{"compound": "Zn2Ag7Ca3", "space_group": "#12", "system": "neutral Vac_Zn defect, 36-atom cell, chemical potentials of the pure elements", "method": "optPBE-vdW", "remark": "doubtful: it includes the strain energy of another functional's geometry", "formation energy [eV]": 0.47}
{"compound": "Cu12Sr", "space_group": "#12", "system": "neutral Cu_i defect, copper-rich, 26 atoms/cell", "method": "DFT-r2SCAN", "formation energy [eV]": 1.46}